First-principles data

## tetragonal ordered BaHf<sub>0.5</sub>Zr<sub>0.5</sub>O<sub>3</sub> (space group No. 123), Sc<sub>Hf</sub> center, substituted fraction x = 1/4
DFT-PBEsol results
remark: doubtful: the moment doesn't fit the electron count, so bands are partly filled on this k-mesh
calculated width of the largest electronic gap close to E<sub>F</sub>: 3.298 eV
calculated E<sub>LUMO</sub> − E<sub>HOMO</sub>: 0.000 eV